## vanadium(III) nitride (space group #187), manganese interstitial (Mn(i))
optB86b-vdW on r²SCAN geometries results
remark: not checked against measurements
dissolution energy of Mn, referenced to bulk Mn: 7.58 eV